{"formula": "intermetallic TaPd₂Ni", "sg": "P4/mmm, #123", "case": "biaxial ε∥ = -1.2%, (001) plane", "xc": "DFT-HSE06", "electronic DOS in a window of about ±0.2 eV centered on the Fermi energy [states/eV per atom]": 0.549, "spin polarization near the Fermi level [%]": 80.90, "largest atomic spin magnetic moment [Bohr magnetons]": 0.449, "total energy per atom referenced to zero strain [meV/atom]": 4.427, "⟨σ∥⟩ (tension positive) [GPa]": -4.173}
{"formula": "Heusler VNi2Sn", "sg": "Fm-3m", "xc": "DFT-HSE06", "electronic DOS in a window of about ±0.2 eV centered on the Fermi energy [states/eV per atom]": 0.492, "spin polarization near the Fermi level [%]": 22.43, "largest atomic spin magnetic moment [Bohr magnetons]": 2.193}
{"formula": "intermetallic NbMo₂", "sg": "Cmcm, #63", "case": "at a pressure of 6 GPa", "xc": "DFT-r2SCAN", "electronic DOS in a window of about ±0.2 eV centered on the Fermi energy [states/eV per atom]": 0.478}
{"formula": "Ba2N", "sg": "P4/nmm", "xc": "DFT (LDA)", "remark": "doubtful", "electronic DOS in a window of about ±0.2 eV centered on the Fermi energy [states/eV per atom]": 0.586}
{"formula": "intermetallic Nb₃Mn₂Pd", "sg": "P4/mmm, #123", "xc": "DFT-HSE06", "electronic DOS in a window of about ±0.2 eV centered on the Fermi energy [states/eV per atom]": 0.499}
{"formula": "W5Ag", "sg": "Cmmm", "case": "+1% biaxial strain in the (001) plane", "xc": "HISS", "electronic DOS in a window of about ±0.2 eV centered on the Fermi energy [states/eV per atom]": 0.529, "total energy per atom referenced to zero strain [meV/atom]": 5.383, "⟨σ∥⟩ (tension positive) [GPa]": 5.054}
{"formula": "BaAuNiGa", "sg": "R3m", "xc": "GAM", "electronic DOS in a window of about ±0.2 eV centered on the Fermi energy [states/eV per atom]": 0.779, "mean magnitude of the group velocity on the Fermi surface [10⁵ m/s]": 3.854}
{"formula": "intermetallic Mo₂Al₃", "sg": "P4/m, #83", "xc": "DFT-r2SCAN", "electronic DOS in a window of about ±0.2 eV centered on the Fermi energy [states/eV per atom]": 0.585}
{"formula": "intermetallic BaAl₂PtAu", "sg": "I4mm, #107", "xc": "DFT-HSE06", "electronic DOS in a window of about ±0.2 eV centered on the Fermi energy [states/eV per atom]": 0.472}
{"formula": "calcium rhodium arsenide (CaRhAs)", "sg": "P6̄m2, #187", "xc": "DFT-HSE06", "electronic DOS in a window of about ±0.2 eV centered on the Fermi energy [states/eV per atom]": 0.521, "mean magnitude of the group velocity on the Fermi surface [10⁵ m/s]": 5.747}
{"formula": "titanium aluminum carbide (TiAlC₂)", "sg": "P4/mmm, #123", "xc": "DFT-r2SCAN", "electronic DOS in a window of about ±0.2 eV centered on the Fermi energy [states/eV per atom]": 0.514, "mean magnitude of the group velocity on the Fermi surface [10⁵ m/s]": 4.470, "Drude ħω_p (rms average over x, y and z) [eV]": 5.618, "bare in-plane plasma frequency ωp,ab [eV]": 5.556, "unscreened plasma frequency along c [eV]": 5.740, "direction-averaged resistivity scaling figure of merit (ρ0λ) [10⁻¹⁶ Ω m²]": 7.706}
{"formula": "intermetallic Pt₅Au", "sg": "P4/mmm, #123", "case": "at a pressure of 15 GPa", "xc": "DFT (LDA)", "electronic DOS in a window of about ±0.2 eV centered on the Fermi energy [states/eV per atom]": 1.378}